DFT results

[r2SCAN+U] Fe₂PaWO₈ [I4̄m2]: occupation n_3d per Fe atom = 5.9, Fe 3d-band center vs. VBM (occupied states) = -4.87 eV, occupation n_6d per Pa atom = 1.5, Pa 6d-band center vs. VBM (occupied states) = -4.89 eV, occupation n_5f per Pa atom = 1.5, Pa 5f-band center vs. VBM (occupied states) = -3.01 eV
[r2SCAN+U] AcCr4Am3O12 [Pm]: occupation n_3d per Cr atom = 4.1, Cr 3d-band center vs. VBM (occupied states) = -3.24 eV, occupation n_6d per Ac atom = 1.1, Ac 6d-band center vs. VBM (occupied states) = -4.65 eV, occupation n_5f per Ac atom = 0.5, Ac 5f-band center vs. VBM (occupied states) = -4.09 eV